Computed values

Formula, Symmetry, System, Method, Remark, Result
Ni, "Fm3̄m, cubic", "free-standing 0.47 nm diameter [111] nanowire, 10 atoms per repeat", r2SCAN on rescaled PBEsol geometries, this method missed its lab check on elements' work functions, electron work function 4.17 eV
Au(100) + 11.9 H/nm² (adsorbed on the bare surface), -, 1.34 nm² cell, r2SCAN+rVV10, this method missed its lab check on level shifts, electronic work function 5.30 eV; work function change relative to the unmodified surface 0.18 eV
"initially bare Ir(100), after adsorbing 13.6 S per nm²", -, 1.18 nm² cell, rev-vdW-DF2//r2SCAN+rVV10, "a rebuilt layer, which a real surface needn't reach; r2SCAN+rVV10 missed its lab check on level shifts", electronic work function 5.33 eV; work function change relative to the unmodified surface -0.48 eV
Ru(101̄0) + 6.5 H/nm² (adsorbed on the bare surface), -, 0.92 nm² cell, rev-vdW-DF2//r2SCAN+rVV10, its electronic state is in doubt; r2SCAN+rVV10 missed its lab check on level shifts; r2SCAN+rVV10's magnetism here may be an artefact, electronic work function 5.54 eV; work function change relative to the unmodified surface 0.53 eV
adlayer of iPr-amd on Al/Cu-terminated θ-CuAl2(101), -, "1.88 nm² cell, iPr-amd: N,N'-diisopropylacetamidinate", rev-vdW-DF2, the surface itself rearranges, "WF at 2.1 per nm² 2.71 eV; q_Bader per adsorbate (average, 2.1 nm⁻²) -1.00 e"
an adlayer of CH3C on Rh(100), -, 1.16 nm² cell, rev-vdW-DF2, "a forced packing, past saturation", "WF at 11.2 per nm² 3.14 eV; q_Bader per adsorbate (average, 11.2 nm⁻²) -0.31 e; WF at 12.0 per nm² 3.00 eV; q_Bader per adsorbate (average, 12.0 nm⁻²) -0.30 e"
initially clean ZrN(100) with 7.2 nm⁻² N exchanged for O, -, 0.84 nm² cell, r2SCAN+rVV10, -, electronic work function 2.61 eV; work function change relative to the unmodified surface 0.33 eV
Ag(111) + 6.9 O/nm² (adsorbed on the bare surface), -, 0.86 nm² cell, rev-vdW-DF2//r2SCAN+rVV10, "a rebuilt layer, which a real surface needn't reach; r2SCAN+rVV10 missed its lab check on level shifts", electronic work function 5.21 eV; work function change relative to the unmodified surface 0.47 eV
OsSi, Pm-3m, "free-standing 1.46 nm thick (110) film, 7 atomic layers", RPBE on rescaled r2SCAN geometries, this method missed its lab check on elements' work functions, electron work function 4.92 eV
"adsorbed CHC on Al/Cu-terminated η2-CuAl(001), axes b < c < a", -, 1.23 nm² cell, rev-vdW-DF2, the surface itself rearranges, "WF at 9.7 per nm² 3.36 eV; q_Bader per adsorbate (average, 9.7 nm⁻²) -1.35 e; WF at 10.6 per nm² 3.48 eV; q_Bader per adsorbate (average, 10.6 nm⁻²) -1.30 e"
Cu(100) + 11.8 F/nm² (adsorbed on the bare surface), -, 1.01 nm² cell, r2SCAN+rVV10, "a rebuilt layer, which a real surface needn't reach; this method missed its lab check on level shifts", electronic work function 6.58 eV; work function change relative to the unmodified surface 1.98 eV
an adlayer of atomic Cl on Al-terminated D023-ZrAl3(110), -, 1.47 nm² cell, rev-vdW-DF2, "the surface itself rearranges; at best metastable in rev-vdW-DF2; may be far too high, as forms that rebuild the surface were set aside", "WF at 11.6 per nm² 5.23 eV; q_Bader per adsorbate (average, 11.6 nm⁻²) -0.82 e"
Pd₂Al₃, "P3̄m1, trigonal", "free-standing 0.8 nm thick (10-10) film, 7 atomic layers, both faces Al-terminated", PBEsol on rescaled r2SCAN geometries, this method missed its lab check on elements' work functions, electron work function 4.02 eV
W, "Im3̄m, cubic", "free-standing 1.12 nm thick (110) film, 5 atomic layers, with 7 N atoms/nm² adsorbed in an ordered layer on the top face", r2SCAN meta-GGA, this method missed its lab check on elements' work functions, work function Φ averaged over both faces 5.25 eV
reconstructed C54 TiSi₂(001) slab with 7.7 Br per nm² adsorbed, -, 1.57 nm² cell, RPBE//r2SCAN+rVV10, "a rebuilt layer, which a real surface needn't reach", electronic work function 5.13 eV; work function change relative to the unmodified surface 0.83 eV
NbSi₂, "P6₂22, hexagonal", "free-standing 1.1 nm thick (0001) film, 5 atomic layers", PBEsol on rescaled r2SCAN geometries, this method missed its lab check on elements' work functions, electron work function 4.13 eV
initially clean NbN(100) with 2.6 nm⁻² N exchanged for O, -, 0.78 nm² cell, RPBE//r2SCAN+rVV10, "a rebuilt layer, which a real surface needn't reach", electronic work function 3.67 eV; work function change relative to the unmodified surface 0.67 eV
VSi₂, "P6₂22, hexagonal", "free-standing 0.95 nm diameter [0001] nanowire, 36 atoms per repeat, as V12Si24", RPBE on rescaled r2SCAN geometries, this method missed its lab check on elements' work functions, electron work function 4.24 eV
RuSi, Pm-3m, "free-standing 2.27 nm thick (110) film, 11 atomic layers", RPBE on rescaled r2SCAN geometries, this method missed its lab check on elements' work functions, electron work function 4.80 eV
N adlayer on the mixed Si/Ti-terminated Ti₅Si₃(0001) surface, -, 1.44 nm² cell, rev-vdW-DF2, "the surface itself rearranges; a forced packing, past saturation; the program warned about an electronic state", "WF at 20.1 per nm² 6.34 eV; q_Bader per adsorbate (average, 20.1 nm⁻²) -1.79 e"
TiSi, Pnma, "free-standing 1.02 nm diameter [010] nanowire, 20 atoms per repeat, as Ti10Si10", r2SCAN meta-GGA, "this method missed its lab check on elements' work functions; magnetic here, unlike the bulk, perhaps spuriously", electron work function 3.84 eV
initially clean TiN(100) after adsorption of 2.8 S atoms per nm², -, 0.71 nm² cell, RPBE//r2SCAN+rVV10, "a rebuilt layer, which a real surface needn't reach", electronic work function 5.60 eV; work function change relative to the unmodified surface 2.96 eV
Pt₂Al₃, "P3̄m1, trigonal", "free-standing 2.99 nm thick (10-10) film, 25 atomic layers, both faces Al-terminated", PBEsol on rescaled r2SCAN geometries, this method missed its lab check on elements' work functions, electron work function 3.92 eV
Co, "P6₃/mmc, hexagonal", "free-standing 1.19 nm thick (0001) film, 6 atomic layers, with 9.6 F atoms/nm² adsorbed in an ordered layer on the top face", DFT (PBEsol), this method missed its lab check on elements' work functions, work function Φ averaged over both faces 5.56 eV